Computed values

1. VMn$_3$Ni$_{12}$ (space group #123): r²SCAN smallest nickel–nickel separation d$_{min}$ 2.46 Å, shortest V–Ni bond length 2.46 Å, shortest Mn–Ni bond length 2.49 Å
2. U$_2$RhIn$_8$ (space group #123): r²SCAN shortest Rh–In bond length 2.75 Å, smallest indium–indium separation d$_{min}$ 2.96 Å, shortest U–In bond length 3.25 Å
3. Pu$_3$BrCl$_7$ (space group #156): r2SCAN+rVV10 shortest Pu–Cl bond length 2.75 Å, shortest Pu–Br bond length 2.97 Å
4. Cr$_3$Rh$_2$N (space group #213): r²SCAN shortest Cr–N bond length 2.07 Å, smallest rhodium–rhodium separation d$_{min}$ 2.47 Å
5. Na$_2$YScS$_4$ (space group #10): r²SCAN shortest Sc–S bond length 2.62 Å, shortest Y–S bond length 2.72 Å, shortest Na–S bond length 2.85 Å
6. Tl$_3$U$_2$NpSe$_6$ (space group #12): r2SCAN+rVV10 shortest U–Se bond length 2.94 Å, shortest Np–Se bond length 2.95 Å, shortest Tl–Se bond length 3.30 Å
7. Rb$_3$YAc$_2$O$_6$ (space group #12): r²SCAN shortest Y–O bond length 2.34 Å, shortest Ac–O bond length 2.54 Å, shortest Rb–O bond length 2.92 Å
8. LiCa$_2$Al (space group #225): r²SCAN shortest Ca–Al bond length 3.30 Å, shortest Li–Ca bond length 3.30 Å
9. YMo$_2$Si$_2$C (space group #123): r²SCAN shortest Mo–C bond length 2.10 Å, smallest silicon–silicon separation d$_{min}$ 2.34 Å, shortest Y–C bond length 2.65 Å
10. zincalstibite (Zn$_2$AlSb(OH)$_{12}$): r2SCAN+rVV10 shortest O–H bond length 0.98 Å, shortest Al–O bond length 1.91 Å, shortest Sb–O bond length 1.97 Å, shortest Zn–O bond length 2.09 Å
11. Hf$_2$Rh$_2$Au (space group #127): r²SCAN shortest Hf–Rh bond length 2.64 Å, shortest Rh–Au bond length 2.90 Å
12. YAgZn$_2$ (space group #225): r²SCAN shortest Ag–Zn bond length 2.87 Å, shortest Y–Zn bond length 2.87 Å
13. HfPd$_7$Au$_4$ (space group #2): r²SCAN shortest Hf–Pd bond length 2.74 Å, smallest palladium–palladium separation d$_{min}$ 2.77 Å, shortest Pd–Au bond length 2.79 Å
14. C$_{20}$H$_{26}$N$_{10}$O$_{14}$ (space group #2): r2SCAN+rVV10 shortest H–N bond length 1.02 Å, shortest C–H bond length 1.08 Å, shortest O–N bond length 1.22 Å, shortest C–O bond length 1.24 Å, smallest carbon–carbon separation d$_{min}$ 1.37 Å
15. Zr$_3$FeZn$_2$ (space group #65): r²SCAN shortest Zr–Fe bond length 2.77 Å, shortest Zr–Zn bond length 2.83 Å
16. VCoAl5 (space group P4/mmm): r²SCAN shortest Co–Al bond length 2.41 Å, smallest aluminum–aluminum separation d$_{min}$ 2.62 Å, shortest V–Al bond length 2.75 Å
17. RbBe2PuF8 (space group R32): r²SCAN shortest Be–F bond length 1.47 Å, shortest Pu–F bond length 2.30 Å, shortest Rb–F bond length 2.95 Å
18. Sr$_2$RhPdIn$_4$ (space group #38): r²SCAN shortest Rh–In bond length 2.76 Å, shortest Pd–In bond length 2.79 Å, shortest Sr–Rh bond length 3.00 Å, shortest Sr–Pd bond length 3.03 Å
19. Yb4Bi3O12 (space group P1): r²SCAN shortest Bi–O bond length 2.09 Å, shortest Yb–O bond length 2.18 Å
20. ScMgAuGa (space group F-43m): r²SCAN shortest Mg–Au bond length 2.87 Å, shortest Sc–Au bond length 2.87 Å, shortest Sc–Ga bond length 2.87 Å
21. Zr$_2$CuSb (space group #11): r²SCAN shortest Cu–Sb bond length 2.58 Å, shortest Zr–Cu bond length 2.75 Å
22. Zr3GeN2 (space group P63/mmc): r²SCAN shortest Zr–N bond length 2.28 Å, shortest Zr–Ge bond length 2.86 Å
23. PuAuBi$_2$ (space group #129): r2SCAN+rVV10 shortest Au–Bi bond length 2.97 Å, shortest Pu–Au bond length 3.25 Å, smallest bismuth–bismuth separation d$_{min}$ 3.26 Å
24. YI$_2$Cl (space group #12): r2SCAN+rVV10 shortest Y–Cl bond length 2.65 Å, shortest Y–I bond length 3.02 Å